DFT results

DFT-r2SCAN gives MoZr5 in C2/m a formation energy of 0.0 eV/atom.
r²SCAN0 predicts that Hf7RuO16 in Fm-3m has a formation energy of -3.4 eV/atom.
r²SCAN+U predicts that BaAu2O4 in I41/a has a formation energy of -1.3 eV/atom.
HSE06+D3 gives AlLiK2P2 in Ibam a formation energy of -0.8 eV/atom.
DFT-r2SCAN gives AlZrCo2 in Fm-3m a formation energy of -0.5 eV/atom.
DFT-r2SCAN predicts that Cu6Zn3As4S12 in P1 has a formation energy of -0.4 eV/atom.
DFT-r2SCAN predicts that ZnPdSr in Pnma has a formation energy of -0.6 eV/atom.
DFT-PBEsol predicts that Ta4N5 in I4/m has a formation energy of -1.3 eV/atom.
DFT-r2SCAN predicts that wurtz-kesterite SnZnLi2Se4 has a formation energy of -1.0 eV/atom.
DFT-r2SCAN predicts that NiEuSi3 in I4mm has a formation energy of -0.6 eV/atom.
DFT-r2SCAN gives Heusler SnFeCo2 in Fm-3m a formation energy of -0.1 eV/atom.
r²SCAN+rVV10 predicts that Ti3CrSe8 in R-3m has a formation energy of -1.1 eV/atom.